Calculated properties

We ran r2SCAN+rVV10 on melt-quenched amorphous boron silicon aluminum calcium oxide (Si/(B+Si+Al+Ca) = 0.36, Al/(B+Si+Al+Ca) = 0.08, Ca/(B+Si+Al+Ca) = 0.06) (remark: a learned potential made the glass) and found that its density ρ is 2.139 g/cc, its modulus of elasticity is 45.2 GPa, its mean number of nearest neighbours around a cation is 3.67, its average bond length is 1.612 Å and its energy of formation from the elements is -2.80 eV/atom.
We ran r2SCAN+rVV10 on melt-quenched amorphous lead bismuth niobium oxide (Bi/(Pb+Bi+Nb) = 0.43, Nb/(Pb+Bi+Nb) = 0.07) (remark: a learned potential made the glass) and found that its density ρ is 8.119 g/cc, its modulus of elasticity is 33.3 GPa, its mean number of nearest neighbours around a cation is 4.44, its average bond length is 2.253 Å and its energy of formation from the elements is -1.41 eV/atom.